Simulation summary

Formula & Space group & Functional & Mean plasma energy ħω_p [eV] \\
\hline
Ti2C & R-3m & r2SCAN, from the Fermi surface & 3.75 \\
Sc4SbS3 & P63/mmc, no. 194 & r2SCAN, from the Fermi surface & 3.43 \\